First-principles data

* LiAl (Fd-3m), randomly placed Al atoms on Li sites, 6.2 per 100 lattice sites, or 12% of the Li sites, atoms at rest, averaged over directions: LDA + Kubo-Greenwood on PBEsol geometries (remark: not checked against measurements; over 15% unsure, as the sampled cells differ; a cell changed shape, which a film might not allow) residual resistivity 71.0 μΩ cm, residual resistivity per defect concentration 11 μΩ cm per % of sites
* Al5W (P6322), antisite disorder, long-range order parameter 0.74, where 1 is ordered and 0 random, atoms at rest, averaged over directions: r²SCAN + Kubo-Greenwood on PBEsol geometries (remark: not checked against measurements) residual resistivity 178 μΩ cm
* Cr₃Si (#223), randomly located silicon vacancy defects (V_Si), Si-site fraction 25%, overall site fraction 6.2/100, no phonons, direction-averaged: LDA + Kubo-Greenwood on PBEsol geometries (remark: not checked against measurements; the extrapolation to zero broadening is over 20% unsure) residual resistivity 49.9 μΩ cm, residual resistivity per defect concentration 8.0 μΩ cm per % of sites
* AlAu (#11), anti-site disordering, chemical long-range order 0.00 on a scale from 0 for random to 1 for ordered, stationary atoms, mean over directions: LDA + Kubo-Greenwood on PBEsol geometries (remark: not checked against measurements; the perfect host distorts too; the lattice partly rebuilt itself on relaxing; a cell changed shape, which a film might not allow; not fully relaxed) residual resistivity 87.2 μΩ cm
* AlCo (#221), random distribution of Co on the Al sublattice, 6.1 defects per 100 total sites or 12% of Al sites, initial moments parallel, no phonons, isotropic average, spin-up and spin-down conductivities summed: PBEsol + Kubo-Greenwood (remark: not checked against measurements; spin mixing could raise it) residual resistivity 90.4 μΩ cm, residual resistivity per defect concentration 15 μΩ cm per % of sites
* Al₃Nb (#139), anti-site disordering, D0₂₂-type, degree of long-range order 0.50 on a scale from 0 (random) to 1 (ordered), no phonons, directionally averaged: PBEsol + Kubo-Greenwood (remark: not checked against measurements; unreliable and perhaps mostly an artifact, as the method gives even the perfect crystal a sizable resistivity; the host has few or slow carriers, so it may be off severalfold; a cell changed shape, which a film might not allow) residual resistivity 160 μΩ cm
* RhAl (Pm-3m), antisite disorder, long-range order parameter 0.00, where 1 is ordered and 0 random, atoms at rest, averaged over directions: PBEsol + Kubo-Greenwood (remark: not checked against measurements; the lattice partly rebuilt itself on relaxing; a cell changed shape, which a film might not allow; not fully relaxed) residual resistivity 166 μΩ cm
* Al₂Ca (#227), randomly located calcium vacancy defects (V_Ca), Ca-site fraction 18%, overall site fraction 5.9/100, no phonons, direction-averaged: LDA + Kubo-Greenwood on PBEsol geometries (remark: not checked against measurements) residual resistivity 21.0 μΩ cm, residual resistivity per defect concentration 3.6 μΩ cm per % of sites